DFT results

formula & symmetry & case & functional & result \\
\hline
AgTeF$_6$ & Fm-3m, no. 225 & +1.6% isotropic strain within the (111) plane & HISS & lowest optical phonon at the zone centre (negative if imaginary) 35.62 cm⁻¹ \\
ordered In$_{0.75}$Ga$_{0.25}$Sb$_{0.5}$As$_{1.5}$ & P3m1, no. 156 & at the lattice parameters of In$_3$GaAl$_2$As$_6$ & PBEsol & density of states within about 0.4 eV of the Fermi level 0.295 states/eV per atom \\